Computed values

r2SCAN ΔSCF on r2SCAN+rVV10 geometries gives a surface As atom (bonded to 2 In, and to O of the adsorbate; 0.2 Å above the adsorbate-free surface's top heavy atom) beside adsorbed atomic O on clean (110) surface of In0.5Ga0.5As (at a coverage of 0.69/nm²) (remark: its lab check passed, but had no case like this; the alloy is an ordered stand-in; a bond of the surface opens) a ΔBE(As 3d5/2) vs. the substrate peak of 0.64 eV, a ΔBE_initial(As 3d5/2) vs. substrate peak of 0.43 eV and a final-state term of ΔEB(As 3d5/2) relative to the substrate peak of 0.21 eV.
r2SCAN ΔSCF on r2SCAN+rVV10 geometries predicts that a surface As atom (bonded to 3 Ga, and to Al of the adsorbate; 0.2 Å below the adsorbate-free surface's top heavy atom) beside intact adsorbed AlEt3 on bare GaAs(110) (coverage 0.74 per nm²) (remark: its lab check passed, but had no case like this; partly dissociated, with a bond stretched by over 18%) has a ΔBE(As 3d5/2) vs. the substrate peak of 0.22 eV, a ΔBE_initial(As 3d5/2) vs. substrate peak of 0.05 eV and a final-state term of ΔEB(As 3d5/2) relative to the substrate peak of 0.17 eV.
r2SCAN ΔSCF on r2SCAN+rVV10 geometries gives a surface As atom (bonded to 3 In, and to W of the adsorbate; 0.4 Å below the adsorbate-free surface's top heavy atom) beside the adsorbed product of the step WF6 → WF5* + F* on clean (110) surface of InAs (at a coverage of 0.64/nm²) (remark: its lab check passed, but had no case like this; the product may have lower forms; less sure, as electrons probably drifted into a level that the hole pulls down) a ΔBE(As 3d5/2) vs. the substrate peak of 0.30 eV and a final-state term of ΔEB(As 3d5/2) relative to the substrate peak of 0.20 eV.